DFT results

Ca3S2BrCl (Cm)
functional: r²SCAN
bulk modulus: 33 GPa